amorphous SiO2 with 4.1 OH per 100 Å² of surface, NH3 adsorbed on a full inhibitor layer of bis(dimethylamino)dimethylsilane (bound by SiMe2(NMe2)2 + H* → SiC4H12N* + C2H7N; 2.1 per nm²), 1.45 nm² cell by transition-state theory on HSE06-D3(BJ)//r2SCAN+rVV10 (remark: r2SCAN+rVV10 missed its lab check on layers' densities and losses; one patch of a glass that a learned potential made; the slab has a lower form) -> common logarithm of k_des in s⁻¹ for the molecularly adsorbed species leaving intact at 150 °C 12.8